Relaxed structures from a DFT study of interstitial H near the interface of Al2SiO5 on GaN(0001)

They can include metastable forms and reference structures, such as a clean host or a free molecule. Learned potentials proposed many of the starting structures, and made any amorphous part.

A periodic cell (Al60Ga150H9N150O152Si30, charge +1), relaxed in HSE06:
551
Lattice="11.037 11.47 0 -11.92 11.47 0 0.5053 -0.5656 23.5528" pbc="T T T"
N -4.233 8.601 0.049
N -10.486 10.143 0.047
N 1.015 10.14 0.042
N -8.335 12.397 0.029
N 3.141 12.405 0.047
N 0.458 1.667 0.059
N 2.679 3.967 0.067
N -3.413 5.556 0.093
N -1.185 7.846 0.066
N 7.222 8.605 0.052
N -2.089 10.872 0.084
N 9.37 10.873 0.08
N 0.025 13.143 0.073
N 2.25 15.445 0.103
N -3.853 17.024 0.077
N -1.643 19.322 0.073
Ga -7.841 7.543 0.541
Ga 3.629 7.533 0.535
Ga -3.459 12.202 0.501
Ga 8.01 12.196 0.505
Ga -6.536 12.962 0.494
Ga 4.94 12.974 0.516
Ga -4.356 15.203 0.542
Ga -0.804 3.008 0.638
Ga 1.399 5.279 0.634
Ga -1.613 5.998 0.62
Ga -4.79 6.828 0.637
Ga -5.625 9.833 0.563
Ga 5.834 9.836 0.561
Ga -8.661 10.558 0.594
Ga 2.834 10.576 0.624
Ga 7.121 15.206 0.561
Ga -7.425 15.98 0.577
Ga 4.063 15.995 0.597
Ga 0.975 16.781 0.644
Ga -2.054 17.483 0.621
Ga -5.236 18.29 0.624
Ga 0.59 8.322 0.671
Ga -2.543 9.084 0.731
Ga -11.818 11.382 0.72
Ga -0.338 11.397 0.736
Ga -9.683 13.661 0.684
Ga 1.799 13.679 0.707
Ga -1.243 14.486 0.656
Ga 0.141 19.809 0.662
Ga -2.993 20.554 0.728
N -3.885 3.742 2.523
N -7.864 7.566 2.536
N 3.611 7.565 2.525
N -5.629 9.882 2.527
N 5.834 9.88 2.522
N -3.447 12.161 2.481
N 8.023 12.159 2.483
N -6.524 12.916 2.474
N 4.951 12.918 2.49
N -4.326 15.211 2.51
N -7.418 15.968 2.544
N -0.795 2.984 2.584
N 1.42 5.294 2.577
N -1.654 6.041 2.57
N -4.758 6.813 2.59
N 0.563 8.336 2.59
N -2.529 9.101 2.641
N -8.722 10.62 2.555
N 2.757 10.62 2.563
N -11.829 11.381 2.634
N -0.343 11.379 2.641
N -9.631 13.665 2.606
N 1.848 13.667 2.626
N -1.234 14.453 2.597
N 4.066 15.973 2.563
N 0.983 16.771 2.591
N -2.101 17.512 2.574
N -5.206 18.279 2.577
N 0.116 19.807 2.592
N -2.981 20.571 2.64
Ga 0.524 1.703 3.245
Ga -2.572 2.469 3.175
Ga 2.747 3.995 3.194
Ga -0.341 4.765 3.218
Ga -3.437 5.528 3.187
Ga -6.537 6.294 3.179
Ga 4.94 6.286 3.17
Ga 1.884 7.059 3.235
Ga -1.206 7.816 3.237
Ga -4.324 8.596 3.211
Ga 7.149 8.592 3.203
Ga -7.398 9.343 3.178
Ga 4.078 9.337 3.188
Ga -10.476 10.119 3.237
Ga 1.003 10.117 3.248
Ga -2.131 10.9 3.231
Ga 9.347 10.898 3.227
Ga -5.206 11.658 3.169
Ga 6.269 11.656 3.173
Ga -8.277 12.397 3.193
Ga 3.201 12.402 3.21
Ga -3.014 13.941 3.177
Ga -6.091 14.699 3.158
Ga 5.388 14.703 3.173
Ga 2.306 15.475 3.205
Ga -0.781 16.242 3.219
Ga -3.88 16.996 3.181
Ga 1.441 18.539 3.238
Ga -1.65 19.29 3.234
Ga 0.084 13.178 3.259
N -2.556 2.464 5.129
N 2.741 3.99 5.149
N -3.431 5.526 5.141
N -6.533 6.293 5.136
N 4.943 6.29 5.126
N 4.069 9.35 5.144
N -7.405 9.354 5.141
N -5.199 11.654 5.129
N 6.276 11.651 5.131
N -2.998 13.935 5.131
N -6.088 14.702 5.116
N 5.391 14.701 5.127
N -3.875 16.996 5.137
N 0.536 1.697 5.189
N -0.336 4.759 5.159
N 1.868 7.062 5.175
N -1.209 7.829 5.178
N -4.321 8.596 5.16
N 7.153 8.594 5.153
N -10.49 10.124 5.182
N 0.989 10.121 5.188
N -2.113 10.892 5.172
N 9.363 10.891 5.17
N -8.288 12.403 5.15
N 3.188 12.401 5.162
N 0.095 13.166 5.2
N 2.301 15.461 5.16
N -0.778 16.231 5.162
N 1.428 18.536 5.181
N -1.653 19.301 5.178
Ga 0.094 -0.088 5.826
Ga 2.31 2.209 5.806
Ga -0.793 2.976 5.786
Ga -3.881 3.737 5.767
Ga 4.509 4.509 5.768
Ga 1.431 5.27 5.794
Ga -1.662 6.036 5.778
Ga -4.771 6.801 5.769
Ga 6.706 6.8 5.764
Ga -7.835 7.572 5.798
Ga 3.642 7.566 5.797
Ga 0.556 8.34 5.83
Ga -2.553 9.1 5.797
Ga 8.922 9.1 5.793
Ga -5.65 9.869 5.789
Ga 5.828 9.866 5.79
Ga -8.722 10.621 5.816
Ga 2.756 10.619 5.826
Ga -0.347 11.381 5.834
Ga -3.438 12.162 5.794
Ga 8.039 12.16 5.792
Ga -6.528 12.927 5.773
Ga 4.95 12.926 5.781
Ga 1.869 13.682 5.816
Ga -1.235 14.45 5.789
Ga -4.324 15.208 5.763
Ga 4.068 15.983 5.775
Ga 0.99 16.745 5.796
Ga -2.105 17.509 5.776
Ga 0.114 19.815 5.826
N -0.784 2.976 7.734
N -3.879 3.733 7.718
N 4.502 4.511 7.721
N 1.434 5.274 7.739
N -1.649 6.038 7.718
N -4.775 6.798 7.717
N 6.703 6.798 7.714
N -7.834 7.568 7.744
N 3.642 7.562 7.74
N -2.548 9.094 7.748
N 8.927 9.094 7.745
N -5.654 9.87 7.744
N 5.823 9.868 7.741
N -3.423 12.158 7.742
N 8.052 12.158 7.74
N -6.536 12.933 7.721
N 4.938 12.932 7.726
N -1.224 14.448 7.737
N -4.32 15.204 7.716
N 4.061 15.983 7.725
N 0.994 16.747 7.742
N -2.09 17.51 7.717
N 0.087 -0.094 7.79
N 2.304 2.205 7.773
N 0.567 8.356 7.78
N -8.73 10.618 7.78
N 2.747 10.614 7.787
N -0.352 11.374 7.796
N 1.863 13.674 7.782
N 0.125 19.831 7.778
Ga -3.429 5.533 8.306
Ga -5.204 11.667 8.342
Ga 6.272 11.666 8.343
Ga -3.869 17.005 8.303
Ga 0.523 1.697 8.388
Ga -2.544 2.474 8.37
Ga 2.751 4.003 8.386
Ga -0.329 4.758 8.353
Ga -6.535 6.283 8.398
Ga 4.944 6.28 8.395
Ga 1.888 7.055 8.389
Ga -1.205 7.822 8.362
Ga -4.325 8.58 8.357
Ga 7.152 8.58 8.358
Ga -7.412 9.332 8.429
Ga 4.069 9.325 8.427
Ga -2.129 10.868 8.422
Ga 9.347 10.869 8.418
Ga -8.278 12.396 8.401
Ga 3.199 12.392 8.41
Ga 0.081 13.168 8.392
Ga -2.985 13.946 8.371
Ga -6.097 14.719 8.357
Ga 5.379 14.718 8.361
Ga 2.31 15.477 8.39
Ga -0.769 16.232 8.354
Ga 1.447 18.531 8.386
Ga -1.646 19.296 8.359
Ga -10.488 10.141 8.466
Ga 0.989 10.135 8.472
N -3.407 5.543 10.231
N -3.844 17.017 10.229
N -2.53 2.49 10.33
N -0.314 4.75 10.302
N 1.894 7.048 10.322
N -1.17 7.806 10.299
N -4.335 8.565 10.296
N 7.141 8.568 10.298
N -5.206 11.695 10.267
N 6.267 11.696 10.265
N -2.969 13.962 10.332
N -6.102 14.736 10.305
N 5.371 14.734 10.307
N -0.751 16.226 10.304
N 1.454 18.527 10.318
N -1.61 19.284 10.296
N 0.506 1.692 10.353
N 2.737 4.002 10.356
N -6.541 6.258 10.356
N 4.94 6.257 10.354
N -7.413 9.306 10.388
N 4.07 9.291 10.38
N -2.166 10.857 10.4
N 9.307 10.859 10.396
N -8.275 12.392 10.368
N 3.197 12.383 10.38
N 0.063 13.163 10.355
N 2.298 15.475 10.358
N -10.497 10.177 10.48
N 0.977 10.165 10.488
Ga -1.65 6.033 10.848
Ga -2.087 17.511 10.845
Ga 2.29 2.201 10.881
Ga -3.882 3.79 10.851
Ga -4.761 6.775 10.884
Ga 6.72 6.776 10.881
Ga 0.581 8.316 10.945
Ga -5.632 9.882 10.89
Ga 5.844 9.883 10.896
Ga -6.511 12.938 10.93
Ga 4.962 12.937 10.936
Ga 1.847 13.675 10.882
Ga -4.319 15.265 10.851
Ga 0.143 19.799 10.939
Ga -0.778 3.002 10.972
Ga 4.498 4.505 11.029
Ga 1.426 5.294 10.954
Ga -2.568 9.015 10.994
Ga 8.91 9.019 10.992
Ga -0.432 11.407 11.042
Ga 11.042 11.406 11.035
Ga -3.476 12.184 10.953
Ga 7.995 12.185 10.955
Ga -1.218 14.478 10.972
Ga 4.057 15.976 11.04
Ga 0.992 16.774 10.95
Ga -7.841 7.522 11.104
Ga 3.636 7.513 11.11
Ga -8.664 10.608 11.113
Ga 2.815 10.588 11.106
H -2.445 8.655 12.48
H -2.899 20.124 12.478
O -5.471 10.313 12.607
O 6.004 10.355 12.606
O 2.252 2.061 12.748
O -3.912 3.824 12.699
O -1.693 5.657 12.69
O -4.634 6.401 12.67
O 1.791 13.563 12.744
O -4.335 15.299 12.702
O -2.121 17.144 12.692
O -5.068 17.874 12.668
O 0.539 19.691 12.747
O 0.959 8.164 12.761
O -3.567 12.546 12.824
O 7.899 12.56 12.823
O -6.448 13.291 12.795
O 5.01 13.291 12.797
O -0.396 0.373 12.887
O -0.367 3.146 12.879
O 4.159 4.16 12.9
O 1.163 5.441 12.854
O 3.552 7.043 12.886
O 3.287 10.426 12.877
O -8.188 10.588 12.893
O -0.827 11.848 12.897
O -0.809 14.637 12.88
O 3.713 15.632 12.914
O 0.746 16.942 12.852
O 3.129 18.559 12.886
Al -4.79 13.731 13.41
Al 6.665 13.731 13.417
Al 0.62 1.762 13.507
Al -0.357 4.817 13.49
Al -3.289 5.419 13.497
Al 0.175 13.254 13.51
Al -0.772 16.313 13.478
Al -3.717 16.906 13.498
Al -8.038 13.717 13.581
Al 3.42 13.707 13.6
Al 2.132 6.637 13.774
Al 1.722 18.131 13.784
Al -2.408 11.648 13.874
Al 9.063 11.665 13.868
O -3.323 10.081 14.002
O 8.146 10.102 13.994
Si -5.009 10.06 14.087
Si 6.462 10.085 14.087
Si 0.557 8.8 14.19
Si 0.13 20.309 14.181
Al -5.121 7.031 14.273
Al 6.367 7.055 14.264
Si 4.282 4.778 14.425
Si 2.868 10.789 14.369
Si -8.601 10.851 14.409
Si 3.836 16.229 14.443
O -0.976 8.849 14.493
O -10.112 10.208 14.477
O 1.337 10.182 14.455
O -1.408 20.374 14.463
O -3.348 7.02 14.607
O -5.513 8.637 14.631
O 5.951 8.656 14.607
O 3.008 12.356 14.633
O -3.781 18.519 14.6
O -8.425 12.427 14.733
O 5.541 5.635 14.829
Al -2.642 8.616 14.839
Al 8.851 8.646 14.826
O 5.121 17.061 14.835
O -2.716 4.473 14.871
O -3.162 15.975 14.888
O 2.918 5.454 15.086
O 1.164 7.52 15.086
O -4.739 13.858 15.085
O 6.661 13.874 15.09
O -7.765 14.727 15.106
O 3.644 14.717 15.132
O 2.517 16.986 15.1
O 0.725 19.014 15.063
O 0.798 1.671 15.17
O -5.414 11.167 15.155
O 6.051 11.185 15.165
O 0.346 13.198 15.185
O -0.301 5.248 15.268
O -0.719 16.735 15.255
O 9.255 12.25 15.444
O -2.173 12.204 15.456
O -7.901 10.305 15.847
O 3.562 10.283 15.832
Si -1.73 4.763 16.038
Si -2.138 16.245 16.026
Al 0.089 6.745 16.423
O -2.85 9.203 16.418
O 8.613 9.237 16.398
Al -0.328 18.249 16.419
Al 1.125 0.948 16.637
Al -6.259 11.042 16.648
Al 5.172 11.094 16.638
Al 0.643 12.302 16.564
Al -8.119 13.746 16.629
Si -5.174 13.903 16.577
Si 6.234 13.906 16.586
Al 3.192 13.886 16.748
O -6.507 12.937 16.832
O 4.867 12.989 16.844
O -1.793 14.851 16.841
O -1.439 3.409 16.923
Al 2.666 4.895 16.897
O 0.787 10.584 16.885
O -10.675 10.675 16.928
O 1.581 3.491 16.991
O -1.788 6.128 16.958
Al -2.385 12.83 16.993
Al 9.024 12.763 17.015
O 1.344 14.99 16.965
Al 2.344 16.531 16.965
O -2.201 17.593 16.964
O -5.353 15.344 17.216
O 6.171 15.35 17.246
O -9.157 12.491 17.332
O 2.262 12.457 17.297
O -0.734 19.677 17.339
O 1.463 6.141 17.413
O -0.279 8.138 17.42
Al 2.67 10.646 17.373
Al -8.798 10.664 17.402
O 1.024 17.668 17.418
O -4.075 13.111 17.547
O 7.328 13.069 17.55
O 3.95 3.81 17.669
O 3.924 6.649 17.695
O -4.779 6.79 17.741
Al -0.194 14.724 17.688
O 3.571 15.369 17.744
O 3.446 18.09 17.709
Al 0.115 3.257 17.802
O 6.721 6.775 17.805
Si -3.309 9.694 17.826
Si 8.148 9.682 17.818
O -4.92 10.128 17.765
O 6.536 10.108 17.766
O -0.209 1.405 17.916
O -0.602 12.863 17.871
Si 0.417 9.427 17.972
Si -0.031 20.935 17.952
Al -3.06 6.749 18.216
O 2.049 9.044 18.186
O -9.444 9.073 18.183
O -7.234 10.794 18.211
O 4.219 10.791 18.206
O -2.518 11.171 18.218
O 8.923 11.179 18.219
Al -3.467 18.199 18.241
Al 2.423 7.294 18.362
Si -6.163 6.9 18.537
Al 1.965 18.81 18.454
Si 5.317 6.893 18.558
Al -6.43 15.518 18.57
Al 5.115 15.553 18.605
O -3.02 8.445 18.826
O 8.475 8.441 18.81
Al -6.013 10.056 19.223
Al 5.455 10.072 19.22
O -0.191 10.207 19.214
Al -1.152 11.621 19.247
O -0.59 15.565 19.151
O -0.686 21.657 19.206
O -0.203 4.12 19.283
O -2.683 5.342 19.285
O -6.501 8.305 19.292
Al 10.299 11.605 19.259
O -3.064 16.782 19.28
O 4.98 8.299 19.355
Al -4.374 13.209 19.401
Al 7.064 13.193 19.4
O -2.365 2.571 19.513
O -2.746 14.019 19.494
O 5.317 5.549 19.554
O -5.741 14.276 19.627
O 4.938 17.055 19.559
Si -1.789 4.117 19.72
O 5.729 14.28 19.659
Si -2.133 15.563 19.669
O -4.787 11.543 19.975
O 6.631 11.532 19.964
O 2.122 7.106 20.064
O 1.63 18.445 20.061
H 2.524 8.304 20.534
O -0.819 0.906 20.902
O -1.227 12.371 20.9
O -6.107 10.021 21.08
O 5.313 10.042 21.099
O 2.328 4.71 21.215
O 2.852 9.045 21.222
O 1.391 2.566 21.306
O -1.425 3.852 21.345
O -2.062 7.283 21.309
O 7.994 9.838 21.346
O -10.194 11.1 21.307
O 1.315 11.138 21.328
O -4.268 13.455 21.344
O 0.974 14.058 21.33
O -1.775 15.295 21.298
O 1.888 16.208 21.326
O -2.529 18.783 21.314
O -5.112 7.483 21.355
O 6.35 7.461 21.366
O -8.547 9.06 21.375
O -3.422 9.834 21.359
O 7.18 13.402 21.364
O -7.325 14.086 21.408
O 4.151 14.062 21.441
Al -2.08 2.145 21.541
Al 0.428 4.213 21.523
Al 5.632 5.845 21.515
Al -5.813 5.872 21.519
O 0.384 6.068 21.465
Si 2.364 6.306 21.519
O 4.008 6.695 21.505
Al -6.868 8.441 21.534
Al 4.697 8.404 21.513
O 0.236 8.663 21.459
Si -4.701 10.79 21.482
Si 6.731 10.81 21.492
Al -2.487 13.626 21.521
Si -5.694 14.4 21.509
Si 5.776 14.392 21.534
O -5.243 15.941 21.496
O 6.238 15.932 21.511
O -0.149 17.507 21.484
Si 1.976 17.837 21.505
O 3.611 18.158 21.512
O -0.207 20.122 21.467
Al 0.027 15.718 21.604
Al -3.536 8.118 21.704
Al 7.926 8.127 21.715
Al 0.808 0.987 21.762
Al 3.032 3.195 21.778
Si -9.959 9.598 21.826
Al 0.374 12.496 21.776
Al 2.606 14.689 21.814
Si -0.588 7.319 21.878
Si 1.455 9.652 21.864
Si -1.044 18.793 21.872
H -2.947 4.995 22.628
H -1.596 10.234 22.619
H 9.884 10.228 22.616
H -7.88 11.829 22.564
H 3.605 11.86 22.582
H -3.38 16.473 22.611
N -4.731 11.128 23.252
N 6.722 11.127 23.264
N -2.028 1.933 23.433
N 2.307 6.51 23.367
N -2.454 13.406 23.422
N -5.616 14.16 23.414
N 5.864 14.165 23.434
N 1.872 18.004 23.377
N 0.203 4.177 23.486
N -6.007 5.72 23.539
N 5.457 5.713 23.523
N -6.844 8.745 23.498
N 4.602 8.743 23.461
N -0.23 15.651 23.534
